Simulation summary

[HSE06] Cu2ZnSiS2Se2 (space group #42), P = 4 GPa: atomic volume = 18.9 Å^3/atom
[MACE-MPA-0 (machine-learned potential)] BaZrPd2Sb2 (space group #164): atomic volume = 25.2 Å^3/atom